DFT results

## gaseous TaF4(OiPr), name: tetrafluoro(isopropoxo)tantalum
ωB97X-D3(BJ) results
shortest Ta–F bond length (central atom to ligand): 1.877 Å
longest center-to-ligand Ta–F distance: 1.893 Å
d(Ta–O): 1.820 Å
smallest angle subtended at tantalum by two bonded fluorine atoms: 86 deg
largest F–Ta–F bond angle: 161 deg
smallest fluorine–tantalum–oxygen angle: 99 deg